{"compound": "gaseous Ti(OH)Cl3", "method": "ωB97X-D3(BJ)", "molecular dipole moment [D]": 2.68}
{"compound": "gaseous RhHCl2(CO)3", "method": "ωB97X-D3(BJ)", "molecular dipole moment [D]": 1.43}
{"compound": "gaseous PtH(CH3)(PF3)3", "method": "ωB97X-D3(BJ)", "molecular dipole moment [D]": 0.20}
{"compound": "gaseous Ti(tBu)(OMe)3", "system": "name: (tert-butyl)trimethoxotitanium", "method": "ωB97M-V without VV10//ωB97X-D3(BJ)", "molecular dipole moment [D]": 1.32}
{"compound": "gaseous Ti(C12H14NO)2(NMe2)2 (C12H14NO has SMILES CC([O-])=CC(C)=Nc1ccc(C)cc1)", "system": "from a hypothetical P21/c polymorph, 4 formula units per primitive cell, isotypic with the Hf analogue", "method": "rev-vdW-DF2", "molecular dipole moment [D]": 2.66, "average Ti-O bond distance [Å]": 1.955, "average Ti-N bond distance [Å]": 2.110}
{"compound": "gaseous Os(C14H15)(C5Me5) (C14H15 has SMILES Cc1c2c(c(C)[c-]3cccc13)CCC2)", "system": "from a hypothetical P1̄ polymorph, 2 formula units per primitive cell, isotypic with the Ru analogue", "method": "rev-vdW-DF2", "molecular dipole moment [D]": 0.86, "lowest vibrational frequency in the harmonic approximation [cm-1]": 12, "average Os-C bond distance [Å]": 2.203}
{"compound": "gaseous Al(CH3CH(CH3)O)(Si(OH)3)(CH3)", "method": "ωB97X-D3(BJ)", "molecular dipole moment [D]": 1.85}
{"compound": "gaseous Ni(OOH)Cl", "method": "ωB97X-D3(BJ)", "molecular dipole moment [D]": 2.64}
{"compound": "gaseous Sc(Me-amd)(SiH3)Cp", "system": "Me-amd: N,N'-dimethylacetamidinate", "method": "ωB97X-D3(BJ)", "molecular dipole moment [D]": 5.80}
{"compound": "gaseous In(C8H13O3)3 (C8H13O3 has SMILES CC([O-])=CC(=O)OC(C)(C)C)", "system": "from the crystal with space group P21/c, 4 formula units per primitive cell, hypothetical packing copied from the Fe analogue", "method": "rev-vdW-DF2", "molecular dipole moment [D]": 4.11, "average In-O bond distance [Å]": 2.160}
{"compound": "gaseous RuH(GeH3)(CH3)Cp(CO)", "method": "ωB97X-D3(BJ)", "molecular dipole moment [D]": 3.35}
{"compound": "gaseous La(C13H28N3)3 (C13H28N3 has SMILES CC(C)N=C([N-]C(C)C)N(C(C)C)C(C)C)", "system": "from the crystal with space group P21/c, 4 formula units per primitive cell, hypothetical packing copied from the Ce analogue", "method": "rev-vdW-DF2", "molecular dipole moment [D]": 0.72, "average La-N bond distance [Å]": 2.528}
{"compound": "gaseous Al(CH3CH2O)Cl2", "method": "ωB97X-D3(BJ)", "molecular dipole moment [D]": 1.98}
{"compound": "gaseous Hf(OH)2I2", "method": "ωB97X-D3(BJ)", "molecular dipole moment [D]": 3.77}
{"compound": "gaseous Co(SiClF2)(tmeda)Cl", "system": "tmeda: tetramethylethylenediamine", "method": "ωB97X-D3(BJ)", "molecular dipole moment [D]": 9.70}
{"compound": "gaseous NbH(NH2)Cp(CO)3", "method": "ωB97X-D3(BJ)", "molecular dipole moment [D]": 2.44}
{"compound": "gaseous TaH3I2", "method": "ωB97X-D3(BJ)", "molecular dipole moment [D]": 1.71}
{"compound": "gaseous AsMe2(tBu)", "system": "name: (tert-butyl)dimethylarsine", "method": "ωB97M-V without VV10//ωB97X-D3(BJ)", "molecular dipole moment [D]": 0.93}
{"compound": "gaseous Sc(allyl)3", "system": "name: tris(allyl)scandium", "method": "ωB97M-V without VV10//ωB97X-D3(BJ)", "molecular dipole moment [D]": 0.31}
{"compound": "gaseous Mo(CH3)(CO)2(NO)", "method": "ωB97X-D3(BJ)", "molecular dipole moment [D]": 1.34}